Calculated properties

At the rSCAN level, BaCa₂Ag₃O₆ (C2/m) (remark: doubtful: it includes the strain energy of another functional's geometry) shows a formation energy of -1.65 eV/atom.
According to DFT-r2SCAN, LaRu₃B₂ (P6/mmm) has a formation energy of -0.45 eV/atom.
According to DFT-PBEsol, Rb₃SF (Pm-3m) has a formation energy of -1.62 eV/atom.
According to PET-OMat-S (machine-learned potential), Y₂ScInN (P4/mmm) has a formation energy of -1.08 eV/atom.
At the PET-OMAD-S (machine-learned potential) level, HfV3Pb2C2 (P3m1) shows a formation energy of -0.32 eV/atom.
At the DFT-r2SCAN level, manganese(II) nitride (I4/mmm) (remark: doubtful: it includes the strain energy of another functional's geometry) shows a formation energy of -0.22 eV/atom. As measured, it has a formation enthalpy of -191.6 kJ/mol (η, 298 K).
At the PET-OMat-S (machine-learned potential) level, MgZrPdZn (F-43m) shows a formation energy of -0.50 eV/atom.
According to DFT (LDA), Ni₇Sn₃ (C2/m) (remark: doubtful: it includes the strain energy of another functional's geometry) has a formation energy of -0.10 eV/atom.